According to rev-vdW-DF2, the band of the bend of OH bonded to Si (the lower in wavenumber of 2 such; one mode per cell) at the reacting site after the step O-HfCl3* + tBuOH → O-HfCl2(OtBu)* + HCl (earlier: HfCl4 binds at O-H and loses Cl as HCl) on (101)-oriented alpha-cristobalite SiO2 with 4.9 Q3 Si-OH surface sites per nm² (in-plane cell area of 1.6 nm²) (remark: such values missed their lab check in r2SCAN+rVV10; the product may have lower forms) has a harmonic wavenumber of 855 cm-1.
At the rev-vdW-DF2 level, the band of the rock of CH3 bonded to C (mixed with the rock of CH3 bonded to N; one mode per cell) at the reacting site after the step N-Hf(NH2)(NEtMe)2* + NH3 → N-Hf(NH2)2(NEtMe)* + HNEtMe (earlier: Hf(NEtMe)4 binds at N-H and loses NEtMe as HNEtMe, then NH3 replaces the grafted group's NEtMe with NH2, releasing HNEtMe) on β-Si3N4(0001) with 6.0 NH2 and 6.0 NH per nm² (1.5 nm² cell) (remark: such values missed their lab check in r2SCAN+rVV10; the product may have lower forms) shows a harmonic wavenumber of 1057 cm-1.